First-principles data

Within PBEsol ΔSCF on r²SCAN+rVV10 geometries, an O atom (in C4H10GaO3; bonded to 2 O) of the adsorbed product of the step O-GaEt2* + O3 → O-GaEt(CH2CH2-OOOH)* (earlier: GaEt3 binds at O-H and loses Et as C2H6) on α-cristobalite SiO₂(101) with 4.9 Q³ silanols/nm² (adsorbed at an areal density of 0.61/nm²) (remark: its lab check passed, but had no case like this; the product may have lower forms; less sure, as electrons probably drifted into a level that the hole pulls down) is found to have an O 1s binding energy (referenced to the vacuum level of the adsorbate-free surface, calibrated to one measured line) of 540.45 eV and an O 1s BE shift from the substrate signal of 2.51 eV.